Calculated properties

compound; symmetry; functional; result
orthorhombic Pd3SnGeSb; No. 62; r2SCAN; "D_calc 9.27 g/cm^3; E_hull (compound itself excluded from the hull) 57 meV/atom; cohesive energy Ec 4.05 eV/atom; Fermi-level density of states 0.33 per eV per atom"
Ni2VPb; Cmcm; r2SCAN; "D_calc 9.59 g/cm^3; cohesive energy Ec 4.25 eV/atom; Fermi-level density of states 0.699 per eV per atom"
tetragonal KNaMgSnSe4; No. 82; r2SCAN+rVV10; "D_calc 3.75 g/cm^3; E_hull (compound itself excluded from the hull) 24 meV/atom; cohesive energy Ec 3.38 eV/atom"
K2TaNbO6; Pm; r2SCAN; "D_calc 5.79 g/cm^3; cohesive energy Ec 6.16 eV/atom"